{"compound": "Mg and Hf co-doped wurtzite Al0.75Sc0.25N (4.17% and 4.17% of cation sites, respectively)", "system": "zero stress, one Al32Sc12Hf2Mg2N48 special quasirandom structure (SQS)", "method": "GGA-PBEsol", "static dielectric constant in the c-plane, strain-clamped": 9.83, "static dielectric constant along c at fixed strain": 13.58}
{"compound": "bare (110)-oriented molybdenum surface", "system": "Si atom (in C6H16NSi; bonded to 2 H and N, and to 3 Mo of the surface) of reacted SiH3(NiPr2) (split into C6H16NSi (on Mo) and H (on Mo)), adsorption density 0.89 nm⁻²", "method": "r2SCAN+rVV10", "remark": "other products may be lower", "shortest Si–H bond [Å]": 1.70, "maximum Si–H bond length [Å]": 1.71, "Si–N bond length [Å]": 1.70, "closest Si–Mo contact distance to the surface [Å]": 2.49, "maximum bond length r_max(Si–Mo_surf) [Å]": 2.53, "height above the topmost non-hydrogen atom of the adsorbate-free surface [Å]": 1.9}
{"compound": "a-Si3N4 slab terminated by NH2 (4.3 nm⁻²) and NH (4.3 nm⁻²)", "system": "reaction N-H* + MoCl5 → N-MoCl4* + HCl at a full inhibitor layer of butylamine (bound by BuNH2 → C4H11N*; 1.7 per nm²), less one molecule per cell,, supercell area 1.16 nm², p_gas = 10 Pa", "method": "transition-state theory on HSE06-D3(BJ)//r2SCAN+rVV10", "remark": "not checked against measurements; its edge-sharing tetrahedra may be unusually reactive; its electronic state is in doubt; one patch of a glass that a learned potential made; the separated products may be too high; the slab has a lower form; with estimated vibrations", "E_A (Arrhenius) for volatile product desorption at 400 °C [eV]": 0.91, "log10 k_des (k_des in s⁻¹) for the gaseous product at 400 °C": 9.2}
{"compound": "amorphous In-Ga mixed oxide with a molar In-to-Ga ratio of 1:5", "system": "O atom (neighbours Ga at 1.83 Å (which has 4 O), Ga at 1.90 Å (5 O), Ga at 1.98 Å (6 O); 2.98 Å from the defect) at an O vacancy holding two H (charge +1; as H2; the missing O was bonded to 3 Ga; nearest metals Ga at 2.2 Å, Ga at 2.2 Å, Ga at 2.5 Å, In at 3.5 Å and Ga at 3.7 Å)", "method": "HSE06 on r2SCAN geometries", "remark": "a learned potential made the glass; it may ionize in a larger cell; this form is never the stable one in HSE06", "s-projected atomic spin population (PAW sphere) [electrons]": 0.006, "p-projected spin density integrated over the atomic PAW sphere [electrons]": 0.028}
{"compound": "Y-doped monoclinic HfO2 (P21/c) with Y on 12.5% of cation sites and charge-compensating vacancies on 3.12% of O sites", "system": "zero stress, one Hf28Y4O62 special quasirandom structure (SQS)", "method": "GGA-PBEsol", "smallest of the three pseudocubic lattice parameters [Å]": 5.146, "middle pseudocubic lattice parameter [Å]": 5.193, "longest pseudocubic axis [Å]": 5.300}
{"compound": "amorphous In-Zn oxide (In:Zn = 1:1)", "system": "O atom (bonded to 2 In and 2 Zn; 3.79 Å from the defect) at interstitial H (charge -1; as H on metal; nearest metals Zn at 1.7 Å, Zn at 1.8 Å, In at 2.8 Å, Zn at 2.9 Å and Zn at 3.1 Å)", "method": "HSE06 on r2SCAN geometries", "remark": "such values missed their lab check; a learned potential made the glass; usually not the lowest form at this charge", "¹⁷O quadrupolar coupling constant C_Q [MHz]": -3.35}
{"compound": "substitutional F at the O site in a-InGaZnO with In:Ga:Zn = 1:3:6", "system": "O site with Ga–O = 1.83 Å, Zn–O = 2.04 Å and In–O = 2.13 Å before defect formation", "method": "HISS", "remark": "a learned potential made the glass; not checked against measurements; one site in one model", "transition level ε(1+/1-) measured down from the CBM [eV]": -0.23}
{"compound": "Nb(CH3)3Cl2 on Si-terminated NbSi2(10-12)", "method": "RPBE//rev-vdW-DF2", "remark": "the same calculation in rev-vdW-DF2 missed its lab check", "adsorbate binding energy (negative = attractive) [eV]": 0.41, "formation energy referenced to solid Nb and gas-phase CH4, HCl and H2 [eV]": 1.87}
{"compound": "WAl5", "space_group": "P6322", "system": "relaxed using the r2SCAN functional", "method": "r2SCAN+SOC", "ρ₀λ product along a (constant mean free path approximation) [×10⁻¹⁶ Ω m²]": 22.6, "resistivity–mean free path product for transport along c, constant-λ approximation [×10⁻¹⁶ Ω m²]": 30.6, "ρ·λ (constant-MFP model, with ρ taken as 3/Tr σ) [×10⁻¹⁶ Ω m²]": 24.7}
{"compound": "a-SiO2 (4.1 OH/nm²)", "system": "Al atom (bonded to C and 2 Cl, and to O of the surface) of intact adsorbed AlMeCl2, adsorption density 0.69 nm⁻²", "method": "PBEsol ΔSCF on r2SCAN+rVV10 geometries", "remark": "not checked against measurements; one small patch, and a learned potential made the glass; the surface is metastable, as it has a lower form", "core-level Al 2p3/2 binding-energy shift (relative to Al bonded to C and 2 Cl in gaseous AlMeCl2) [eV]": -1.38}
{"compound": "4H-carborundum", "space_group": "P63mc", "system": "Si_i defect, spin state with total moment 1 μB for defect charge +1 and 0 μB for defect charge 0", "method": "r²SCAN", "remark": "a lower state was found; one charge is never the lowest (negative U); such values missed their lab check", "photoluminescence linewidth at 0 K for recombination of a conduction-band electron with the defect in charge state +1 [eV]": 0.38, "full width at half maximum of the emission band at 0 K for hole capture at charge 0 [eV]": 0.38}
{"compound": "SiF4 on the bare (001) surface of TiSi2 in the C54 structure", "system": "0.64 intact molecules per nm²", "method": "rev-vdW-DF2", "remark": "not checked against measurements; the thin slab distorts; the surface is metastable, as it has a lower form; a bond of the surface opens", "electronic adsorption energy ΔE_ads, exothermic negative [eV]": -1.26}
{"compound": "zinc-blende gallium(III) antimonide", "space_group": "F-43m", "system": "Zn_Ga defect, defects of charge -1 at 1 × 10²⁰ cm⁻³, no scattering by free electrons or holes", "method": "HSE06 (partly with r2SCAN force constants) + T-matrix and Boltzmann transport", "remark": "the same calculation in r2SCAN missed its lab check on dopants that give free carriers; the defect's scattering is probably a little low", "mean inverse phonon lifetime at 0.5 THz from defect-induced force-constant changes alone [ns⁻¹]": 0.0095, "mean inverse phonon lifetime at 1 THz from defect-induced force-constant changes alone [ns⁻¹]": 0.22, "mean inverse phonon lifetime at 1.5 THz from defect-induced force-constant changes alone [ns⁻¹]": 4.6, "mean inverse phonon lifetime at 2 THz from defect-induced force-constant changes alone [ns⁻¹]": 12, "mean inverse phonon lifetime at 3 THz from defect-induced force-constant changes alone [ns⁻¹]": 1.7}
{"compound": "hydroxylated (-111) surface of monoclinic ZrO2, with 4.5 bridging OH groups per nm²", "system": "reaction O-H* + MoO2Cl2 → O-MoO2Cl* + HCl at a full inhibitor layer of trimethoxy(propyl)silane (bound by Si(nPr)(OMe)3 + H* → SiC5H13O2* + CH4O; 2.3 per nm²), less one molecule per cell,, supercell area 1.33 nm², p_gas = 10 Pa", "method": "transition-state theory on ωB97M-V//r2SCAN+rVV10", "remark": "not checked against measurements; an unconfirmed saddle; with estimated vibrations", "lg(r_net / s⁻¹) per site, competing pathways excluded, T = 250 °C": 4.2, "lg(r_net / s⁻¹) per site, competing pathways excluded, T = 400 °C": 4.2, "lg(r_net / s⁻¹) per site, competing pathways excluded, T = 550 °C": 4.1}
{"compound": "a-Al2O3 (7.2 OH/nm²)", "system": "reaction O-H* + MoO2Cl2 → O-MoO2Cl* + HCl at a full inhibitor layer of benzotriazole (bound by benzotriazole + OH* → C6H4N3* + H2O; 3.6 per nm²), less one molecule per cell,, supercell area 1.11 nm², p_gas = 10 Pa", "method": "transition-state theory on ωB97M-V//r2SCAN+rVV10", "remark": "not checked against measurements; one patch of a glass that a learned potential made; the slab has a lower form; with estimated vibrations", "lg(r_net / s⁻¹) per site, competing pathways excluded, T = 250 °C": 1.2, "lg(r_net / s⁻¹) per site, competing pathways excluded, T = 400 °C": 0.6, "lg(r_net / s⁻¹) per site, competing pathways excluded, T = 550 °C": 0.3}
{"compound": "the gas-phase reaction SiCl3OCH(CH3)2 → SiCl3OC(CH3)2 + H", "method": "r2SCAN+rVV10//PBE0-D3(BJ)", "remark": "not checked against measurements", "ΔH_rxn at 298 K [kJ/mol]": 375.5}
{"compound": "wz-Al0.75Sc0.25N with Hf and compensating vacancies on 6.25% and 2.08% of the cation lattice sites, respectively", "system": "film orientation (0001), +2% biaxial strain, Al32Sc12Hf3N48 simulation cell, one quasi-random structure", "method": "GGA-PBEsol", "remark": "not checked against measurements", "lattice constant a [Å]": 3.348, "c-axis lattice parameter [Å]": 4.755}
{"compound": "aqueous reaction in which H2O2 oxidizes SiF3-H at its Si–H bond", "system": "with 3 extra water molecules treated explicitly, 1 mol L⁻¹ etchant, oxidation via a multistep mechanism", "method": "r2SCAN-D4/SMD//B3LYP-D4", "remark": "this method missed its lab check", "relative Gibbs energy of the pre-reactive complex (25 °C, separated reactants as zero) [kJ/mol]": 28.4, "Gibbs free energy change for forming the intermediate adduct from the separated reactants at 25 °C [kJ/mol]": 14.3, "ΔG(25 °C) for separated reactants → TS2 (Si–H and O–O cleavage with H–O formation and H transfer) [kJ/mol]": 23.3, "G(product complex) − G(separated reactants) at 25 °C [kJ/mol]": -440.8}
{"compound": "the reaction Ti(CH3CH(CH3)O)* + H* → Ti* + CH3CH(CH3)OH* on N/Ti-terminated TiN(100)", "method": "harmonic transition-state theory on optB88-vdW//rev-vdW-DF2", "remark": "the same calculation in rev-vdW-DF2 missed its lab check on barriers; the saddle is only one stage's, and another may be higher; DFT didn't follow the whole path", "log₁₀(k_1/s⁻¹), forward step, per site with θ = 1 for each adsorbed reactant, T = 200 °C": -5.2, "log₁₀(k_1/s⁻¹), forward step, per site with θ = 1 for each adsorbed reactant, T = 300 °C": -2.1, "log₁₀(k_1/s⁻¹), forward step, per site with θ = 1 for each adsorbed reactant, T = 400 °C": 0.1, "log10 of the reverse rate coefficient in s⁻¹ per surface site at 300 °C, for unit coverages of the reacting species": 12.8}
{"compound": "substitutional Cl at the O site in a-InGaZnO with In:Ga:Zn = 5:1:6", "system": "in place of an O atom that had two Zn neighbors at 1.90 and 1.93 Å and one In neighbor at 2.09 Å", "method": "r²SCAN", "remark": "a learned potential made the glass; not checked against measurements; one site in one model; the ion has left its site, so it's more like an interstitial near a neutral vacancy; includes a lasting rearrangement of the glass; in a larger cell the conduction band may take its electrons", "transition level ε(1+/1-) measured down from the CBM [eV]": -1.33}
{"compound": "antiparallel bilayer of WS2 in AbA BaB stacking", "system": "stacking notation starts at the bottom, capitals mark anions", "method": "r2SCAN+rVV10", "spacing of the atomic planes bounding the van der Waals gap [Å]": 3.137, "interlayer shear mode frequency in the rigid-layer approximation [cm⁻¹]": 17.1, "interlayer breathing mode of rigid layers [cm⁻¹]": 30.2}
{"compound": "Ir(CH2CHCH2)(CH2CCH2)* → Ir(CH2CHCH2)* + CH2CCH2* on Ir(211)", "method": "rev-vdW-DF2", "length of the breaking Ir-C bond in the transition state [Å]": 3.09, "magnitude of the imaginary vibrational wavenumber at the saddle point, slab kept rigid [cm⁻¹]": 218, "transition-state net Bader charge of the adsorbate [e]": -0.29, "ΔE_ZPE‡ for the forward reaction [eV]": -0.03}
{"compound": "InGaZnO4", "space_group": "P2/m", "system": "N on O's site next to a vacancy of Zn, Ga and Zn ordered in rows, charge -2, spin 1/2, on the O site with 2 Ga and 2 Zn at a mean 2.03 Å, about Cs symmetry, nucleus: O with 2 Ga at 1.81 to 1.97 Å and 1 Zn at 1.91 Å, 2.84 Å from the atom with the most spin, mean of 2 alike", "method": "r2SCAN on HSE06 geometries", "remark": "in a test radical the isotropic part was over 25% off the all-electron value", "a_iso(¹⁷O) [MHz]": -11.3, "b(¹⁷O) in A∥ = a + 2b [MHz]": -4.05}
{"compound": "wolfram", "space_group": "Im-3m", "system": "substrate-free layer, 1.12 nm thick, parallel to the (110) plane, 5-layer slab at 300 K, current in the [1-1-1] direction", "method": "r²SCAN", "remark": "not checked against measurements", "ballistic conductance per width G/W at -0.2 eV relative to the Fermi level [G₀/nm]": 15.3, "ballistic conductance per width G/W at -0.1 eV relative to the Fermi level [G₀/nm]": 15.4, "ballistic conductance per width G/W at +0.1 eV relative to the Fermi level [G₀/nm]": 17.5, "ballistic conductance per width G/W at +0.2 eV relative to the Fermi level [G₀/nm]": 18.8}
{"compound": "rhombohedral LaAlO3", "space_group": "R-3c", "system": "N on O's site next to a vacancy of O, in the lowest form on its migration path", "method": "GGA-PBEsol", "remark": "rough, as the host's stress is far from linear; a rival form or path lies close; not checked against measurements", "min eig(P_ij), elastic dipole tensor, q = +1, E_F − E_VBM = 0 (positive for expansion) [eV]": -1.9, "intermediate principal double-force moment of the defect (elastic dipole, positive = expansive), charge +1, Fermi level at the top of the valence band [eV]": 2.4, "highest principal component of the elastic dipole tensor, P_max (charge state +1, Fermi level at the valence band maximum, positive for expansion of the host) [eV]": 4.7}
{"compound": "180° ferroelectric domain wall lying in the (21-30) plane of wurtzite AlN", "system": "IDB* wall with one kink per 2.5 unit cells, moving by kink propagation, -3% biaxial strain in the basal plane", "method": "HSE06 on r2SCAN+rVV10 geometries", "remark": "not checked against measurements; small changes of the gap are unreliable", "theoretical bandgap energy (of a single domain, on the supercell's k-mesh) [eV]": 6.07, "theoretical bandgap energy (with the walls, on the supercell's k-mesh) [eV]": 6.09, "valence band maximum relative to that of a single domain [eV]": -0.02, "conduction-band edge shift relative to a single domain [eV]": -0.01}
{"compound": "gaseous (hexafluoroacetylacetonato)(vinyltrimethylsilane)copper (Cu(hfac)(vtms))", "system": "C atom (bonded to O and 2 C; one of 2 alike), isolated gas-phase molecule", "method": "HSE06 ΔSCF on r2SCAN+rVV10 geometries", "remark": "its lab check passed, but lacked some of these elements", "C 1s BE (vs. E_vac, one-point calibration to experiment) [eV]": 293.55, "C 1s CLS relative to C coordinated to 4 H in an isolated CH4 molecule [eV]": 2.71}
{"compound": "gas-phase dissociative ionization e⁻ + ZrCl4(OMe2) → ZrCl4⁺ + Me2O + 2 e⁻", "method": "r2SCAN-D4//ωB97X-D3(BJ)", "remark": "not checked against measurements", "thermochemical threshold E_th(0 K) [eV]": 11.77}
{"compound": "homogeneous gas-phase silylation step MoO2Cl2 + Si2H6 → MoO2(SiH3)Cl + SiH3Cl", "method": "ωB97X-D3(BJ)", "remark": "a species has a lower, rearranged form", "new Mo–Si bond length in the first product [Å]": 2.55, "Mayer bond index for the Mo-Si bond formed in the first product": 0.93, "Mo Hirshfeld charge (first product) [e]": 0.78}
{"compound": "isolated neutral As–Rh atom pair", "system": "lowest electronic state found, relative to the separated-atom limit", "method": "scalar-relativistic r2SCAN", "remark": "not checked against measurements", "two-body interaction energy at 0.3 Å separation [eV]": 9236.0, "two-body interaction energy at 0.35 Å separation [eV]": 6160.2, "two-body interaction energy at 0.4 Å separation [eV]": 4302.6, "two-body interaction energy at 0.45 Å separation [eV]": 3112.3, "two-body interaction energy at 0.5 Å separation [eV]": 2220.2, "two-body interaction energy at 0.6 Å separation [eV]": 1180.3}
{"compound": "gaseous Ru(NH3)⁺", "system": "quartet, cation of: ammineruthenium", "method": "ωB97X-D3(BJ)", "Ru-N internuclear distance [Å]": 2.170}
{"compound": "ZrF4 (β polymorph), (100) surface", "system": "ligand transfer F* + AlCl(CH3)2 → CH3* + AlFCl(CH3), which hands CH3 to a top Zr atom (originally bonded to 6 F), 1.54 nm² surface cell", "method": "ωB97M-V//r2SCAN+rVV10", "remark": "r2SCAN+rVV10 missed its lab check on barriers; a higher saddle may lie on the way; the barrier may be largely the molecule's release from another site", "activation barrier relative to the adsorbed state [eV]": 0.89, "transition-state energy vs. reactants at infinite separation [eV]": -0.89, "barrier for the reverse step, starting from the adsorbed products [eV]": 0.59, "E_a,overall (largest rise from any state to a later one, incl. desorption) [eV]": 2.18}